Calculated properties

| Formula | Symmetry | System | Functional | Remark | Result |
|---|---|---|---|---|---|
| MoV2Ti (110) surface | F-43m | film thickness 8.6 Å | HSEsol+SOC | - | mean density of states in a window of roughly ±0.2 eV centred on EF 1.002 states/eV per atom |
| Cu7Au6 | R-3m | - | MACE-MPA-0 (machine-learned potential) | - | frequency of the lowest Γ-point optical mode (negative values denote imaginary frequencies) 31.75 cm⁻¹ |
| AlGa2As3 | P3m1 | neutral V_Ga defect (site 1 of 4), 36 atoms/cell | HSE06 hybrid DFT | doubtful: a hybrid seldom loses a moment, so this one has probably kept a false state from its start | calculated largest spacing between adjacent energy levels near the Fermi level 0.812 eV; calculated energy gap between occupied and unoccupied states 0.000 eV; total magnetic moment per cell 0.000 μB; maximum local spin moment 0.001 μB |
| Pb2Sn4S3Se3 | P2/m | (110) surface, 10.8 Å film | HSEsol | - | electron affinity (EA) 4.2 eV |
| ReSrBa2O6 | R-3 | - | HSE06 hybrid DFT | - | calculated largest spacing between adjacent energy levels near the Fermi level 2.188 eV; calculated energy gap between occupied and unoccupied states 1.330 eV; maximum local spin moment 0.454 μB |
| Ba2Te2Se3S | Amm2 | - | PET-MAD-S 1.6 (machine-learned potential) | - | enthalpy of mixing ΔH_mix from the P4mm end members BaTeSe2 and BaTeS2 5.793 meV per atom |
| Sc6Se5S (010) surface | C2/m | film thickness 17.1 Å | DFT (PBEsol) | - | mean density of states in a window of roughly ±0.2 eV centred on EF 0.346 states/eV per atom |
| Ga2PdRhSc4 | R-3m | - | r2SCAN meta-GGA | - | lattice parameter along the a axis 4.673 Å; cell parameter along the c axis 22.88 Å |
| CdPb2SeTe2 | P3m1 | - | BLYP | doubtful: it includes the strain energy of another functional's geometry | enthalpy of formation -0.4 eV atom⁻¹ |
| PdCoSi (100) surface | P4/nmm | film thickness 10.5 Å | DFT (PBEsol) | - | surface energy γ 2.2 J m-2 |
| GaPt2CaSi (100) surface | P4/nmm | film thickness 8.3 Å | TM | - | vacuum work function 3.9 eV |
| Sc4In3N7 | Imm2 | neutral In-on-Sc antisite (site 2 of 4), 28-atom cell | r2SCAN meta-GGA | - | mean outward displacement of first-shell atoms from the defect site 0.038 Å; greatest distance moved by any host atom 0.055 Å |
| PdLaSb2 | P4/nmm | - | OFR2 | doubtful: it includes the strain energy of another functional's geometry | enthalpy of formation -0.9 eV atom⁻¹ |
| RuNbTa | Fmm2 | - | MACE-MPA-0 (machine-learned potential) | - | elastic Debye temperature θD 310.3 K |
| TlFe2Se2 (100) surface | I4/mmm | film thickness 3.6 Å | TM | - | vacuum work function 4.2 eV |
| Al2Ag5 (110) surface | I4/mmm | film thickness 4.3 Å | HSE06 hybrid DFT | doubtful | mean density of states in a window of roughly ±0.2 eV centred on EF 0.405 states/eV per atom |